We ran DFT (LDA) on the (110) surface of Sb2Te3 (space group Fdd2) (9.5 Å film) and found that its surface energy γ is 0.29 J m⁻².
When a neutral vacancy on the In sublattice (next to 4 As) in monoclinic ordered InAs0.8Sb0.2 (space group Cm) (30-atom cell) is calculated with OFR2 (remark: doubtful: the moment doesn't fit the electron count, so bands are partly filled on this k-mesh), the net spin magnetisation per cell is 0.511 Bohr magnetons and the largest atomic spin magnetic moment is 0.079 Bohr magnetons.
We ran DFT (LDA) on the (101) face of tetragonal RuYSb2 (space group P4/nmm) (11.8 Å film) and found that its density of electronic states g(E) within roughly 0.2 eV on either side of the Fermi level is 0.446 states/eV per atom.
We ran PBEsol+DMFT on a neutral vacancy on the Ta sublattice (site 2 of 2) in monoclinic Nb2Ta4HfC7 (space group C2/m) (28-atom cell) and found that its long-time d-shell moment in the paramagnet (maximum over sites) is 0.073 Bohr magnetons and its largest instantaneous d-shell magnetic moment is 1.651 Bohr magnetons.